DFT results

formula	symmetry	case	functional	remark	result
monoclinic hafnia	P21/c, monoclinic	pair made of a vacant O site and substitutional W on the Hf site, on the O site with 3 Hf neighbours at a mean 2.08 Å, net spin 2 μB at charge +2 and 1 μB at charge +1, in a metastable form at charge +2 and +1	DD-r²SCAN	the host also self-traps holes; such values missed their lab check	vertical emission energy for recombination of a valence band hole with the defect in charge state +1 2.90 eV; vertical optical ionization energy, hole to the valence band, initial charge state +2 4.86 eV
m-zirconium dioxide	-	substitutional Sn on the Zr site, net spin 1 μB at charge -1 and 0 μB at charge -2	HISS	one charge is never the lowest (negative U); such values missed their lab check	vertical luminescence energy for conduction-band electron capture, initial defect charge -1 0.17 eV; vertical excitation energy from the defect level to the CBM, initial charge state -2 2.59 eV